[harmonic transition-state theory on RPBE//rev-vdW-DF2] Rh(Me-amd)(CO)₂* -> Rh(CH₃NC(CH₃)NCH₂)(CO)₂* + H* on Rh(111) with 5.7×10¹⁴ NH cm⁻² preadsorbed, 1.57 nm² cell, Me-amd: N,N'-dimethylacetamidinate (remark: may be too fast, as any rise to the separated fragments isn't counted): log₁₀ of the forward rate constant k_f (s⁻¹) at 200 °C = -6.7, log₁₀ of the forward rate constant k_f (s⁻¹) at 300 °C = -3.6, log₁₀ of the forward rate constant k_f (s⁻¹) at 400 °C = -1.4, log₁₀ of the reaction probability per gas-surface collision at 300 °C, without blocking by the layer = -21.3
[harmonic transition-state theory on rev-vdW-DF2] reaction IrCp(CO)2* → Ir(cyclo[CCHCHCHCH])(CO)2* + H* on Ir(111) precovered with 5.0 O per nm², 1.61 nm² surface supercell (remark: this method missed its lab check on clean surfaces' barriers; an adsorbate's ring lies on the surface, and has nearly left its metal; may be too fast, as any rise to the separated fragments isn't counted): log₁₀ of the forward rate constant k_f (s⁻¹) at 200 °C = 8.3, log₁₀ of the forward rate constant k_f (s⁻¹) at 300 °C = 9.2, log₁₀ of the forward rate constant k_f (s⁻¹) at 400 °C = 9.8